Co (cobalt) (space group Fm3̄m), F diffusing interstitially, ferromagnetic, under 1 bar of F2, as if the solution stayed dilute and no compound formed / RPBE + harmonic transition-state theory (remark: not checked against measurements) / base-10 logarithm of the permeability in atoms per meter per second at 100 °C -8.1 / base-10 logarithm of the permeability in atoms per meter per second at 400 °C 3.6 / base-10 logarithm of the permeability in atoms per meter per second at 800 °C 9.1
Cl-terminated Si(100)-(2×1) (one Cl per dimer atom), surface Cl atom (bonded to Hf of the adsorbate; 0.9 Å below the adsorbate-free surface's top heavy atom) beside reacted Hf(OMe)4 (turned into C4H12Cl2HfO4 (with Cl2 from the slab, on Si)), coverage 0.85 per nm² / HSE06 ΔSCF on r²SCAN+rVV10 geometries (remark: its lab check passed, but had no case like this; other products may be lower) / chlorine 2p3/2 ionisation energy referred to the adsorbate-free surface's vacuum level after calibration against a single measured line 203.52 eV
bare amorphous Al₂O₃ surface, reaction HfCl4 → HfCl3* + Cl*, 1.11 nm² cell, gas at 10 Pa / transition-state theory on rev-vdW-DF2//r²SCAN+rVV10 (remark: this method missed its lab check on sticking probabilities; one patch of a glass that a learned potential made; the product can fall back, so it assumes a further step that takes 1 s) / base-10 logarithm of the per-site net rate in s⁻¹ at 150 °C, assuming no competing reactions 1.9 / base-10 logarithm of the per-site net rate in s⁻¹ at 250 °C, assuming no competing reactions 1.5 / base-10 logarithm of the per-site net rate in s⁻¹ at 350 °C, assuming no competing reactions 1.3 / base-10 logarithm of the per-site net rate in s⁻¹ at 450 °C, assuming no competing reactions 1.1
gas-phase reaction e + GeH(NH₂) → NH₂⁺ + GeH + 2e / r²SCAN-D4//ωB97X-D3(BJ) (remark: not checked against measurements) / 0 K thermochemical threshold energy 14.74 eV
GaN:La (33.3 cat%), layered hexagonal structure with the layers fixed flat, clamped to the wurtzite phase's (0001) plane at +2% biaxial strain, one quasi-random Ga32La16N48 cell / HSE06 on r²SCAN+rVV10 geometries (remark: not checked against measurements) / energy relative to the wurtzite film 282.4 meV per formula unit
beta-silicon nitride, point defect Feᵢ, net spin 3 μB at charge -1 and 2 μB at charge -2, in a metastable form at charge -2 / DFT (r2SCAN) (remark: such values missed their lab check) / lattice relaxation energy in charge state -1, starting from the relaxed structure of charge state -2 0.81 eV / Huang–Rhys factor in charge state -1, starting from the geometry of charge state -2 27 / effective phonon frequency ħΩ for charge state -1 in the -1/-2 configuration coordinate diagram 24 meV / lattice relaxation energy in charge state -2, starting from the relaxed structure of charge state -1 0.68 eV / Huang–Rhys factor in charge state -2, starting from the geometry of charge state -1 21 / effective phonon frequency ħΩ for charge state -2 in the -1/-2 configuration coordinate diagram 25 meV
Al_In-H complex near the a-Al₂O₃/a-In₃GaZn₂O₈ interface, 0.1 Å into the amorphous Al2O3 from interface 1 / hybrid DFT (HSE06) (remark: one site in one model; its depth differs with its charge; not checked against measurements) / H binding energy relative to interstitial H 5.3 Å into a-In₃GaZn₂O₈, positive if bound, EF at the VBM of a-In₃GaZn₂O₈ -0.72 eV
surface reaction PH(ads) → H(ads) + P(ads) on Ir(111) / harmonic transition-state theory on rev-vdW-DF2 (remark: this method missed its lab check on barriers; the saddle is mainly another motion than the bond's breaking) / lg(k_fwd/s⁻¹) at 200 °C 9.2 / lg(k_fwd/s⁻¹) at 300 °C 9.9 / lg(k_fwd/s⁻¹) at 400 °C 10.4 / log10 of the site-normalized backward rate constant in s⁻¹ at unit coverages, 300 °C 4.4
single Cu adatom on W(110) with Ta in a quarter of its top layer / RPBE (remark: the same calculation in r2SCAN+rVV10 missed its lab check on metal adatoms; the added element's arrangement is assumed) / adsorption energy relative to the free atom (negative = bound) -3.139 eV
Ta(CO)₄* → Ta(CO)₃* + CO* on Al-terminated Al₃Ta(110) / rev-vdW-DF2 (remark: this method missed its lab check) / activation energy from the adsorbed reactant 0.49 eV
Ge(001)–SiO₂ interface, mean line of the regular Si atoms inside the amorphous SiO2 in a stack / PBEsol ΔSCF on HSE06 geometries (remark: one small model of the interface) / Si 2p binding energy relative to the Ge valence band maximum, calibrated to one experimental peak 103.16 eV
second intermediate in the aqueous cleavage of the Si-N bond of Si(OSiH3)(NH2)2-NHSiH3 (a cluster model of silicon oxynitride) by HF2⁻, 3 further explicit waters, etchant at 1 mol/L, associative path; at this point: adduct / B3LYP-D4/C-PCM / Si–N_LG distance (LG: leaving group) 1.956 Å / Si-F bond length (entering group) 1.714 Å / bond angle between the newly attached and departing groups 177 deg
zinc-blende InP (space group F-43m), Li on In's site, net spin 0 μB at charge 0 and 1 μB at charge -1 / hybrid DFT (HSE06) (remark: the carrier changes its orbital on the way; one vibration describes it poorly; from an extrapolated curve; such barriers missed their lab check, and real ones can be far lower) / classical hole capture barrier at charge -1 from the configuration coordinate diagram 0.63 eV
Ca₄Pd₄Si₃ (space group C2/c), r2SCAN structure, axes b < c < a / DFT (r2SCAN) / ρ0λ from the directionally averaged conductivity in the constant-mean-free-path approximation 29.2 ×10⁻¹⁶ Ω m²
a shorted capacitor of tetragonal (P4mm) PbZr0.5Ti0.5O3 (001) between NbO2-ended SrNbO3(001) electrodes, 17 cation planes thick, ending in PbO, ordered alloy, cubic perovskite SrNbO3 strained to fit the film, abrupt single-domain model / PBEsol on r²SCAN+rVV10 geometries (remark: not checked against measurements; sensitive to spin; carriers spilled into the film in r2SCAN+rVV10, so barriers and fields reflect a pinned band edge, not the interface) / out-of-plane electric field in the film (negative when opposite to the polarization) -1.3 MV/cm
the aqueous cleavage of the Si-C bond of Si(CH2SiH3)2F-CH2SiH3 (a cluster model of SiC or SiCO) by water, 3 further explicit waters, in pure water, an alternative to the lowest path found, associative path / ωB97M-V/C-PCM//B3LYP-D4 (remark: this method missed its lab check) / overall free-energy barrier ΔG‡ (25 °C, largest climb from the reactants or any earlier minimum) 196.9 kJ/mol